monoclinic Rb2Ge2Se5 (space group P21/c); r²SCAN; CBM effective mass 0.46 m_0
cubic Mg3CuN (space group Pm-3m); LDA; DOS within ~0.2 eV of E_F 0.282 states/eV per atom; shear modulus (VRH average) 55.10 GPa; Young's modulus (Voigt–Reuss–Hill average) 136.7 GPa; elastic stiffness coefficient c11 162.5 GPa; elastic stiffness coefficient c12 50.73 GPa; elastic stiffness coefficient c44 54.59 GPa
tetragonal CaIrAl4Si2 (space group P4/mmm), sheared by +2.4% between the [100] and [001] axes; HSE12; DOS within ~0.2 eV of E_F 0.127 states/eV per atom
monoclinic RbTaP2O8 (space group C2/m); SCAN; mean atomic volume 16 Å3/atom
monoclinic C4H7BrClNS2 (space group Cc), at a pressure of 1 GPa; r2SCAN+D3(BJ); mean atomic volume 12 Å3/atom
tetragonal ordered Ge0.5Si0.5O2 (space group P-421m), (001) biaxial strain, ε = +0.8%; AM05; orientationally averaged effective hole mass (harmonic average) 1.297 m_0
tetragonal TaTi5Fe4Cu2 (space group I4/mmm); EAM (force field); lowest zone-centre optic mode frequency (negative when imaginary) 93.91 cm⁻¹
MgZn2Se3 (space group I-4m2); PBEsol; formation enthalpy -0.8 eV per atom
monoclinic Mo3Si4Ge2 (space group C2); r²SCAN; formation enthalpy -0.3 eV per atom
tetragonal Ta5Mn4Ni (space group P4/mmm); PBEsol; lowest zone-centre optic mode frequency (negative when imaginary) 48.65 cm⁻¹
monoclinic Ag2CdSiS2Se2 (space group C2), under uniaxial strain of +1.6% in the [010] direction; HSE06; mean atomic volume 24 Å3/atom
YGeTeO6 (space group P312); MACE-MPA-0 (machine-learned potential); bulk modulus K 130 GPa